{"formula": "CaF2N2Sr3", "sg": "#166", "xc": "GGA-PBEsol", "remark": "doubtful: the cell and its end members may not have kept one structure", "mixing energy relative to Sr2NF and Ca2NF in the Fd-3m structure [meV atom⁻¹]": 14.77}